DFT results

TiHfS4 [Imma]
functional: r²SCAN
remark: doubtful: the cell and its end members may not have kept one structure
enthalpy of mixing ΔH_mix from the Fd-3m end members TiS2 and HfS2: 10.79 meV/atom

Hf3TiS8 [R-3m]
functional: WC
remark: doubtful: it includes the strain energy of another functional's geometry
enthalpy of mixing ΔH_mix from the Fd-3m end members TiS2 and HfS2: 9.205 meV/atom